First-principles data

Calculations on Ru(N2)2(CN)2(100) surface (Fmm2, no. 42) with r2SCAN yield a specific surface energy of 0.02 J/m^2.